First-principles data

Formula	System	Functional	Remark	Result
a-InGaZnO$_{4}$ cooled at a rate of 3 × 10¹² K/s	Ga atom (bonded to 4 O; 2.57 Å from the defect) at interstitial H (charge +1; as a hydroxyl; nearest metals Zn at 2.4 Å, Zn at 2.4 Å, In at 2.5 Å, Ga at 2.6 Å and Ga at 2.9 Å)	HSE06 on r2SCAN geometries	such values missed their lab check; a learned potential made the glass; includes a lasting rearrangement of the glass	NQCC C_Q for Ga-71 -14.5 MHz
amorphous Ga2O3	Ga atom (bonded to 5 O; 3.31 Å from the defect) at interstitial H (charge +1; as a hydroxyl; nearest metals Ga at 2.5 Å, Ga at 2.6 Å, Ga at 2.6 Å, Ga at 3.2 Å and Ga at 3.3 Å)	DFT (r2SCAN)	such values missed their lab check; a learned potential made the glass	NQCC C_Q for Ga-71 -8.6 MHz; asymmetry parameter of the nuclear quadrupole interaction 0.51